DFT-PBE gives AlCo₃FeSi (Immm, #71) an E_form of -0.44 eV per atom.
DFT-r2SCAN gives B₂F₂Li₂O₃ (I-4, #82) an E_form of -2.76 eV per atom.
DFT-PBE gives cubic hafnium oxide an E_form of -3.37 eV per atom. When HfO2 (phase not stated) is measured, the formation enthalpy is -271 kcal/mol, or -3.92 eV/atom (298 K).
r2SCAN+U predicts that CsF₆KMo₂ (F-43m, #216) has an E_form of -2.47 eV per atom.